DFT results

crystal & symmetry & functional & remark & result \\
\hline
ordered Mg$_{0.5}$Zn$_{0.5}$Te & P-4m2, No. 115 & HSE06 & - & theoretical least direct gap 2.55 eV; theoretical band gap with spin-orbit coupling 2.25 eV; theoretical least direct gap with spin-orbit coupling 2.25 eV \\
Cs3Ag2CaCl9 & P-3m1 & r2SCAN+rVV10 & - & mean Bader basin volume (Cs) 36.3 Å³; mean Bader basin volume (Ag) 15.8 Å³; mean Bader basin volume (Ca) 12.6 Å³; mean Bader basin volume (Cl) 29.7 Å³ \\
Rb$_{3}$CeP$_{2}$O$_{8}$ & P-3m1, No. 164 & r2SCAN+U & - & electrons per atom (filled shells, P 3p) 1.1; band centre from the valence band top (filled shells, P 3p) -6.85 eV; electrons per atom (filled shells, O 2p) 5.0; band centre from the valence band top (filled shells, O 2p) -4.59 eV \\
SnUS$_{4}$ & C2/m, No. 12 & r2SCAN+rVV10 & - & electron mass (along b) 1.6 m_e; electron mass (at 24° from the normal to the ab plane) 8.2 m_e \\
Ga$_{2}$AuY & Cmcm, No. 63 & r2SCAN & - & permittivity at 633 nm (ε1) 3.7; permittivity at 633 nm (ε2) 25 \\
CuY$_{2}$Si & P2$_{1}$/m, No. 11 & r2SCAN & - & site moments (Si) -0.03 μB \\
Zn$_{4}$Au$_{3}$Cu$_{4}$ & Immm, No. 71 & r2SCAN & - & resistivity times mean free path along worst axis 13.6 ×10⁻¹⁶ Ω m² \\
ZrAc$_{2}$Rb$_{2}$S$_{6}$ & C2/m, No. 12 & r2SCAN+rVV10 & - & electrons per atom (filled shells, Rb 4p) 6.0; band centre from the valence band top (filled shells, Rb 4p) -9.91 eV; electrons per atom (filled shells, Ac 6d) 1.8; electrons per atom (filled shells, Ac 5f) 0.5; band centre from the valence band top (filled shells, Ac 5f) -2.17 eV; electrons per atom (filled shells, Zr 4d) 2.5 \\
MgAg14Sn & P4/mmm & r2SCAN & - & absorption of a small sphere in water (400 to 700 nm) 29 μm²/μm³; absorption of a small sphere in water (700 to 1350 nm) 1.2 μm²/μm³ \\
Ba$_{2}$CO$_{3}$F$_{2}$ & Pbcn, No. 60 & r2SCAN & - & bulk modulus 60 GPa \\
C$_{14}$H$_{12}$BF$_{2}$NO$_{2}$ & Cc, No. 9 & r2SCAN + SOC & - & valence spin splitting 0.00 meV; conduction spin splitting 0.00 meV \\
Ni$_{2}$FeLa$_{8}$ & C2/m, No. 12 & r2SCAN & metallic, and in good metals electrons carry most of the heat & bulk over shear modulus 2.35; longitudinal sound speed 2.55 km/s; transverse sound speed 1.33 km/s; mean sound speed 1.49 km/s; Debye temperature 140 K; minimum lattice thermal conductivity 0.29 W/(m K) \\
LaNi9Zn2 & P4/mbm & r2SCAN & - & formation energy -0.18 eV/atom \\
Pt$_{2}$Ca$_{2}$Ge & Fdd2, No. 43 & r2SCAN & - & quadrupole coupling size (Ge) 19.3 MHz; highest NQR line (Ge) 3.16 MHz \\
Cu$_{4}$PdCa & F-43m, No. 216 & r2SCAN & - & permittivity at 633 nm (ε1) -7.3; permittivity at 633 nm (ε2) 14 \\
Tl2RuW3O12 & C2/m & r2SCAN & - & energy above hull 54 meV/atom; cohesive energy 5.69 eV/atom; density 7.71 g/cm³; formation energy with spin-orbit coupling -1.854 eV/atom \\
TaRh$_{2}$Si & I4/mmm, No. 139 & r2SCAN & - & interband ε2 (0.5 eV) 23; interband ε2 (0.75 eV) 26; interband ε2 (1 eV) 32; interband ε2 (1.25 eV) 26; interband ε2 (1.5 eV) 26; interband ε2 (2 eV) 22 \\
PuMnCdO$_{6}$ & P-31c, No. 163 & r2SCAN+U & - & mean Bader charge (Cd) 1.44 e; mean Bader charge (Mn) 1.99 e; mean Bader charge (Pu) 2.67 e; mean Bader charge (O) -1.02 e \\
Rh$_{3}$Cr$_{2}$ & I4/mmm, No. 139 & r2SCAN & metallic, and in good metals electrons carry most of the heat & bulk over shear modulus 1.70; longitudinal sound speed 5.95 km/s; transverse sound speed 3.41 km/s; mean sound speed 3.79 km/s; Debye temperature 474 K; minimum lattice thermal conductivity 1.3 W/(m K) \\
CuNi$_{2}$Y$_{2}$ & Immm, No. 71 & r2SCAN & - & field gradient Vzz (Cu) 5.33 ×10²¹ V/m²; field gradient's asymmetry (Cu) 0.57; quadrupole coupling size (Cu) 28.4 MHz; highest NQR line (Cu) 14.9 MHz \\
Pu3SnC & Pm-3m & r2SCAN & - & states at the Fermi level 1.11 per eV per atom \\
Mg$_{2}$Na$_{2}$P$_{3}$O$_{9}$N & P2$_{1}$3, No. 198 & r2SCAN & - & shear modulus 38.5 GPa; Young's modulus 98.5 GPa; Poisson ratio 0.28; density 2.91 g/cm³; hydrostatic bulk modulus 74.2 GPa; universal anisotropy index 1.2 \\
AlSr$_{2}$NaP$_{3}$ & C2/m, No. 12 & r2SCAN & - & elastic constant (C46) -0.1 GPa \\
Sc$_{4}$CuC$_{2}$Bi & P-6m2, No. 187 & r2SCAN & - & nearest neighbours (Sc–C) 2.27 Å; nearest neighbours (Sc–Cu) 2.78 Å; nearest neighbours (Sc–Bi) 3.21 Å \\